First-principles data

With the RPA on formation and cohesion (on PBEsol's orbitals), we obtain for CsCl-type CaTl a random-phase-approximation (RPA) formation energy of -0.44 eV/atom and an E_coh (RPA) of 2.27 eV/atom. In experiments on it, the formation enthalpy is -163.2 kJ/mol.

With the RPA on formation and cohesion (on PBEsol's orbitals), we obtain for LaNiSi₂ [Cmcm, no. 63] a random-phase-approximation (RPA) formation energy of -0.79 eV/atom.

With the RPA on formation and cohesion (on PBEsol's orbitals), we obtain for SrBeSi₂N₄ [P6̄2c, no. 190] a random-phase-approximation (RPA) formation energy of -1.33 eV/atom and an E_coh (RPA) of 5.41 eV/atom.

With the RPA on formation and cohesion (on PBEsol's orbitals), we obtain for YAuSn [P6₃mc, no. 186] (remark: from white Sn) a random-phase-approximation (RPA) formation energy of -0.92 eV/atom.

Calculations on α-GeTe with the RPA on formation and cohesion (on PBEsol's orbitals) yield a random-phase-approximation (RPA) formation energy of -0.04 eV/atom and an E_coh (RPA) of 2.95 eV/atom. Experiment gives GeTe (R3m) a formation enthalpy of -7.8 kcal/mol (298 K) and a cohesive energy of 589 kJ/mol, or 3.05 eV per atom (heats of formation).

Calculations on chalcopyrite MgSiN2 [I-42d] with the RPA on formation and cohesion (on PBEsol's orbitals) yield a random-phase-approximation (RPA) formation energy of -1.24 eV/atom and an E_coh (RPA) of 5.08 eV/atom.

Calculations on TiPd2Al3 [P4/mmm] with the RPA on formation and cohesion (on PBEsol's orbitals) (remark: from hcp Ti) yield a random-phase-approximation (RPA) formation energy of -0.74 eV/atom.

With the RPA on formation and cohesion (on PBEsol's orbitals), we obtain for CdZnTe₂ [P4̄m2, no. 115] a random-phase-approximation (RPA) formation energy of -0.54 eV/atom and an E_coh (RPA) of 2.12 eV/atom.

Calculations on β-Rh₂As with the RPA on formation and cohesion (on PBEsol's orbitals) (remark: from grey As) yield a random-phase-approximation (RPA) formation energy of -0.41 eV/atom.

Calculations on NbTc₂Si [Fm3̄m, no. 225] with the RPA on formation and cohesion (on PBEsol's orbitals) yield a random-phase-approximation (RPA) formation energy of -0.44 eV/atom.

Calculations on D022 NbAl3 [I4/mmm] with the RPA on formation and cohesion (on PBEsol's orbitals) yield a random-phase-approximation (RPA) formation energy of -0.46 eV/atom.

Calculations on Na2PtAs [Cmcm] with the RPA on formation and cohesion (on PBEsol's orbitals) yield a random-phase-approximation (RPA) formation energy of -0.49 eV/atom.

Calculations on BeAl₂S₄ [I4̄, no. 82] with the RPA on formation and cohesion (on PBEsol's orbitals) yield a random-phase-approximation (RPA) formation energy of -1.31 eV/atom and an E_coh (RPA) of 4.21 eV/atom.

Calculations on AuCu3-type YTl3 [Pm-3m] with the RPA on formation and cohesion (on PBEsol's orbitals) yield a random-phase-approximation (RPA) formation energy of -0.29 eV/atom and an E_coh (RPA) of 2.90 eV/atom.

With the RPA on formation and cohesion (on PBEsol's orbitals), we obtain for Li2NiGe [R-3m] a random-phase-approximation (RPA) formation energy of -0.37 eV/atom.

Calculations on Sr₂AuAs [P2₁/m, no. 11] with the RPA on formation and cohesion (on PBEsol's orbitals) (remark: from grey As) yield a random-phase-approximation (RPA) formation energy of -1.06 eV/atom.